First-principles data

CrNi3Zn2 [P4/mmm], on the lattice of MoNi3Zn2 by rev-vdW-DF2 -> density of states N(E) averaged over approximately E$_{F}$ ± 0.2 eV 0.766 states/eV per atom
Ca2Ag3Au [R-3m] by HSE06 -> density of states N(E) averaged over approximately E$_{F}$ ± 0.2 eV 0.468 states/eV per atom